N_O in amorphous In-Zn oxide (In:Zn = 1:1) by r2SCAN (remark: a learned potential made the glass; not checked against measurements, and a related check on crystals missed; a single hole may be bound too weakly) -> standard deviation over sites of the effective correlation energy U 0.45 eV
N on O's site in amorphous In-Ga-Zn oxide (In:Ga:Zn = 1:4:1) by DD-PBE0 (remark: a learned potential made the glass; not checked against measurements, and a related check on crystals missed; a single hole may be bound too weakly) -> standard deviation over sites of the effective correlation energy U 0.63 eV
N_O in low-density a-InGaZnO₄ (4.75 g/cm³) by DD-PBE0 (remark: a learned potential made the glass; not checked against measurements, and a related check on crystals missed; a single hole may be bound too weakly) -> standard deviation over sites of the effective correlation energy U 0.67 eV
N on O's site in amorphous In-Zn oxide (In:Zn = 5:1) by HSE06 (relaxed in HSE06) (remark: a learned potential made the glass; not checked against measurements, and a related check on crystals missed) -> standard deviation over sites of the effective correlation energy U 0.50 eV